At the r2SCAN+U level, trirutile Ta₂VO₆ shows a net magnetization of 0.0 μ_B/atom.
At the AFQMC on cohesion (with the RPA's size correction) level, Be₄AlO₄N (#156) shows a cohesive energy from auxiliary-field quantum Monte Carlo of 6.02 eV per atom and a fraction of the cohesive energy due to electron correlation of 26 %.
According to r2SCAN+U, Ni₂OsO₄ (#141) has an enthalpy of formation of -0.9 eV per atom.
According to r2SCAN+U, ScTiOsO₆ (#149) has a bulk elastic modulus of 188 GPa.
According to r2SCAN meta-GGA, Al2BN3 (Cmc21) has a computed bandgap energy of 5.3 eV.
At the PET-MAD, harmonic, on a structure that the potential relaxed and DFT didn't level, RhNbF₈ (#2) shows a minimum optical mode frequency at Γ from a machine-learning force field (MLFF, imaginary modes negative) of 11 cm^-1, a MLIP highest zone-center phonon frequency without the non-analytical correction of 740 cm^-1, a lowest phonon frequency at cell-doubling wavevectors from a machine-learning potential (negative if imaginary) of 6 cm^-1 and a phonon ω_max (MLIP) of 751 cm^-1.
At the r2SCAN+rVV10 level, RuSnSi2As5 (Pca21) shows a volume of 20 A^3/atom.
According to r2SCAN meta-GGA, the (101) MnRuIrBe surface (#99) has a γ_surf of 2.6 J m⁻².